Calculations on adsorbed cyclo-CH(O)CHCH$_{2}$CH$_{2}$CHCH on the (111) surface of iridium with rev-vdW-DF2 yield a minimum adsorbate–surface O–Ir distance of 1.98 Å, a minimum adsorbate–surface C–Ir distance of 2.13 Å, an intra-adsorbate O–C bond length of 1.41 Å, a largest C-C bond length inside the adsorbate of 1.54 Å and an intra-adsorbate C–H bond length of 1.14 Å.